First-principles data

GGA-PBE gives Li3AgO3 in P42/mnm a static dielectric constant of 12.9.
rev-vdW-DF2 predicts that V2WMoTe8 in Pmm2 has a volume of 24.9 Å³/atom.